DFT results

Compound, Space group, Functional, Temperature derivative of thermal pressure in the a direction at 300 K [MPa/K], Thermal pressure slope ∂Pth/∂T along b at 300 K [MPa/K], ∂Pc/∂T at constant strain at 300 K [MPa/K]
wurtzite ZnSe, P63mc, r²SCAN, 1.6, 1.6, 1.5
zircon-type ScVO4, -, r²SCAN, 2.1, 2.1, 4.5
AlB2-type YSi2, -, r²SCAN, 6.0, 6.0, 5.5
tetragonal Ta5Si3, -, r²SCAN, 3.9, 3.9, 4.1
Cd5TeS4, I-4m2, r²SCAN+rVV10, 0.52, 0.52, 0.49
hexagonal C40 TiSi2, -, r²SCAN, 4.2, 4.2, 4.2
NbNiGe, Pnma, r²SCAN, 5.0, 5.7, 5.0
orthorhombic SiSe2, Ibam, r²SCAN+rVV10, 0.86, 1.2, 1.2
Mn3B4, Immm, r²SCAN, 5.1, 4.9, 4.8
MAB phase Mn2AlB2, -, r²SCAN, 4.5, 4.4, 4.7
cadmoselite (CdSe), -, r²SCAN+rVV10, 0.52, 0.52, 0.49
α-WC, -, r²SCAN, 4.1, 4.1, 4.5